ordered Na₀.₅Li₁.₅BF₅ in #12 (biaxially strained by +0.5% in the (001) plane) was studied in HSE06, where its theoretical minimum vertical band gap equals 9.604 eV, its strain energy equals 0.156 meV per atom and its average in-plane normal stress (+ tensile, − compressive) equals 0.437 GPa.

Within rVV10, WTeSe₄ in #10 is found to have a cell volume per atom of 26.2 A^3/atom.

ordered Sc₂In₀.₅Ga₀.₅C in #187 was studied in HSE12s, where its average DOS within approximately ±0.2 eV of the Fermi level equals 0.281 states/eV per atom.

Within r2SCAN-L, NbAuAl in P63/mmc is found to have a formation energy of -0.25 eV/atom.